Simulation summary

At the r2SCAN+D3 level, a-Se₃₈.₇S₂₅.₈As₂₄Ge₁₁.₅ (remark: a learned potential made the glass) shows a computed E_gap (excl. tail states) of 2.00 eV.
According to r2SCAN with HSE06's shift, a-Te₆₄As₂₁Ge₁₅ (remark: a learned potential made the glass) has an index of refraction at 1550 nm of 4.355.